| compound | space group | functional | remark | enthalpy of formation [eV atom⁻¹] |
|---|---|---|---|---|
| NaAlSe2O8 | C2/m | r²SCAN+D3(BJ) | doubtful: it includes the strain energy of another functional's geometry | -1.49 |